DFT results

zinc-blende SZn (F-43m), Ge(S) | r2SCAN (remark: the spin is unsure; this charge state isn't settled) | local moment on the Ge atom (charge 0, in its PAW sphere) 0.53 μB